Simulation summary

Q: What does DFT-HSE06 give for Ag3BiTe4 (silver bismuth telluride) (space group #139)?
A: The volume is 27.1 Å³ per atom.

Q: What does BEEF-vdW give for intermetallic Lu3Ni2Au (space group #123)?
A: The elastic constant C33 is 144.1 GPa, the elastic constant C44 is 39.18 GPa, the Poisson's ratio (Hill average) is 0.315, the longitudinal speed of sound in a polycrystal is 3.445 km/s, the transverse speed of sound in a polycrystal is 1.792 km/s and the elastic Debye temperature is 220.9 K.

Q: What does DFT (LDA) give for YAu2Si2 (space group I4/mmm) (remark: without LO-TO splitting)?
A: The highest zone-center phonon frequency is 499 cm⁻¹.

Q: What does DFT-r2SCAN give for intermetallic Cu3PtGa4 (space group #123) (in the Ir3PtGa4 lattice)?
A: The density of states within about 0.2 eV of the Fermi level is 0.321 states/eV per atom.

Task: estimate the DFT-PBEsol result for B3N2P (space group #156).
Answer: lowest optical phonon at the zone centre (negative if imaginary) 246.1 cm⁻¹

Q: What does LAK give for MgInBr2Cl (space group #123) (uniaxial strain ε = +1% along [110])?
A: The energy relative to the unstrained cell is 0.286 meV/atom and the uniaxial stress, positive in tension is 0.379 GPa.

Task: estimate the rev-vdW-DF2 result for intermetallic ZrRh2Cu (space group #123).
Answer: volume 15.0 Å³ per atom

Q: What does r2SCAN+SOC give for MoB3 (space group R-3m)?
A: The density of states within about 0.2 eV of the Fermi level is 0.117 states/eV per atom.

Q: What does DFT-PBEsol give for ordered Ta1.5Nb0.5Ni (space group #42)?
A: The longitudinal speed of sound in a polycrystal is 4.973 km/s, the transverse speed of sound in a polycrystal is 2.467 km/s and the elastic Debye temperature is 332.6 K.

Task: estimate the DFT (LDA) result for Sr2Cu2GeSi (space group #99).
Answer: density of states within about 0.2 eV of the Fermi level 0.470 states/eV per atom

Q: What does DFT-r2SCAN give for InFeB2O6 (space group #148) (uniaxial strain ε = +1% along [11-20]) (remark: not the ground state)?
A: The volume is 9.8 Å³ per atom.

Q: What does vdW-DF-cx give for intermetallic LiVCoAl (space group #216)?
A: The shear modulus (Hill average) is 93.20 GPa, the Young's modulus (Hill average) is 230.1 GPa, the elastic constant C11 is 246.0 GPa, the elastic constant C12 is 93.68 GPa and the elastic constant C44 is 106.7 GPa.

Q: What does DFT-PBEsol give for YZrTe (yttrium zirconium telluride) (space group #129)?
A: The volume is 24.1 Å³ per atom.

Task: estimate the PET-MAD-S 1.6 (machine-learned potential) result for intermetallic TaRu3Ga2 (space group #123).
Answer: shear modulus (Hill average) 100.3 GPa, Young's modulus (Hill average) 256.3 GPa, elastic constant C11 359.9 GPa, elastic constant C12 126.2 GPa, elastic constant C13 100.3 GPa and elastic constant C33 355.8 GPa

Task: estimate the DFT-r2SCAN result for Hf2InC MAX phase (space group #194) (at 4 GPa).
Answer: density of states within about 0.2 eV of the Fermi level 0.229 states/eV per atom

Task: estimate the PET-OMat-S (machine-learned potential) result for intermetallic Zr3In2Zn (space group #123) (remark: without LO-TO splitting).
Answer: highest zone-center phonon frequency 184 cm⁻¹

Q: What does DFT-r2SCAN give for intermetallic NiCuAl (space group #74) (in the TiCuAl lattice)?
A: The theoretical band gap is 0.00 eV.

Task: estimate the r2SCAN+SOC result for MgNiTh2N4 (space group Pmm2) (+3% shear strain between [001] and [100]).
Answer: density of states within about 0.2 eV of the Fermi level 0.193 states/eV per atom, energy relative to the unstrained cell 0.853 meV/atom and shear stress 0.606 GPa

Q: What does DFT-PBEsol give for InAgSeTe (space group #166)?
A: The volume is 25.8 Å³ per atom.

Task: estimate the MACE-MPA-0 (machine-learned potential) result for Cs2MgC2O6 (space group #166).
Answer: shear modulus (Hill average) 14.42 GPa, Young's modulus (Hill average) 35.38 GPa, elastic constant C11 99.53 GPa, elastic constant C12 40.70 GPa, elastic constant C13 12.16 GPa and elastic constant C33 6.49 GPa

Task: estimate the SevenNet-0 (machine-learned potential) result for NaTiFeBiO6 (space group #146).
Answer: elastic constant C44 32.30 GPa, highest zone-centre vibration of the computed cell 643.4 cm⁻¹, Poisson's ratio (Hill average) 0.310, longitudinal speed of sound in a polycrystal 4.958 km/s, transverse speed of sound in a polycrystal 2.603 km/s and elastic Debye temperature 376.5 K

Task: estimate the MS0 result for Cs2Li4Br3Cl3 (space group I222).
Answer: energy of mixing from CsLi2Br3 and CsLi2Cl3 in the P-4m2 structure 4.477 meV/atom

Q: What does MACE-MPA-0 (machine-learned potential) give for intermetallic CrCu3 (space group #225) (remark: not the ground state)?
A: The formation energy is 0.24 eV per atom.

Q: What does DFT-r2SCAN give for In4Ga2P3As3 (space group P3m1) (at 1 GPa)?
A: The volume is 24.8 Å³ per atom.